Simulation summary

Task: estimate the HSE06@PBE result for Mg₆WTeO₁₂ (R-3, no. 148).
Answer: calculated band gap 5.1 eV

Task: estimate the HSE06@PBE result for strontium hafnium tin oxide (Sr₃Hf₂SnO₉) (P4/mmm, no. 123) (7.5 GPa).
Answer: calculated band gap 5.2 eV

Q: What does PBEsol0 give for tetragonal PbTiO3 (P4mm) (+1.5% uniaxial strain along [110], other dimensions held)?
A: The calculated band gap is 3.9 eV.

Q: What does DFT (LDA) give for AlSb (F-43m) (-3% biaxial strain in the (001) plane)?
A: The calculated band gap is 0.8 eV.
As measured, unstrained AlSb (zincblende, F-43m) has a band gap of 1.58 eV (300 K).

Task: estimate the DFT-PBE result for Sc₂Ge₂O₅ (P-3m1, no. 164).
Answer: calculated band gap 1.0 eV

Task: estimate the DFT-PBEsol result for tantalum tungsten carbide (Ta₂WC₃) (C2/m, no. 12).
Answer: calculated band gap 0.0 eV

Task: estimate the rSCAN result for zirconium carbide (ZrC) (P6₃/mmc, no. 194) (NiAs-type before relaxation).
Answer: calculated band gap 0.0 eV

Task: estimate the DFT (r2SCAN) result for Cu₂PH (P-6m2, no. 187) (6 GPa).
Answer: calculated band gap 0.0 eV

Task: estimate the DFT (LDA) result for Ni4Hg3Sn3 (P2/m) (+1.5% biaxial strain in the (001) plane, other dimensions held).
Answer: calculated band gap 0.0 eV

Task: estimate the hybrid DFT (HSE06) result for ZrHf2TiS8 (C222).
Answer: calculated band gap 0.9 eV

Task: estimate the revPBE+D3(BJ) result for intermetallic Cu₃Al₅ (Pm, no. 6).
Answer: calculated band gap 0.0 eV

Task: estimate the DFT-PBE result for nickel silicide (NiSi₂) (Fm-3m, no. 225) (biaxially strained by +2% in the (111) plane, cell otherwise fixed).
Answer: calculated band gap 0.0 eV